Q: What does ωB97M-V//ωB97X-D3(BJ) give for the reactant complex of the gas-phase oxidative addition Ru(Me-amd)2(CO) + HI → RuH(Me-amd)2I(CO) (singlet; Me-amd: N,N'-dimethylacetamidinate) (remark: not checked against measurements)?
A: The H − H(separated reactants) at 298 K is -52.1 kJ/mol.